Simulation summary

PBEsol gives a slab cut parallel to the (110) plane of Al1 Mn2 Mo1 (thickness ~8 Å, In replacing the outermost Al atoms) a work function of 4.58 eV.
PBEsol gives the (010) surface of In4 La3 Mg2 [C2/m] (slab thickness = 7.4 Å) a work function of 3.70 eV.
PBEsol gives the (100) surface of Au1 Cu2 Zn1 [I-4m2] (slab thickness = 9.4 Å) a work function of 4.64 eV.
r2SCAN gives the (10-11) surface of Ni6 W7 [R-3m] (slab thickness = 12.2 Å) a work function of 4.62 eV.
HSE06 gives a (010) film of Pt5Ni (about 12 Å thick, with Ir for the outermost Pt) a work function of 5.90 eV.
HSE06 predicts that the (010) surface of As2 W1 [Cmc2_1] (slab thickness = 5.9 Å) has a work function of 5.09 eV.
PBEsol gives the (101) surface of Cu1 O4 S1 [P-42c] (slab thickness = 11.8 Å) a work function of 7.23 eV.
LDA gives the (11-20) surface of Al1 C1 Cr1 Ta1 [P-6m2] (slab thickness = 7.4 Å) (remark: doubtful) a work function of 3.84 eV.